compound  space group  system  functional  distance between the copper and oxygen atoms in the most energetically favorable arrangement found [Å]
ruthenium aluminide  Pm3̄m  substitutional-interstitial Cu-O pair (Cu on the Ru site), CsCl-type, supercell with 108 lattice sites  r²SCAN  2.31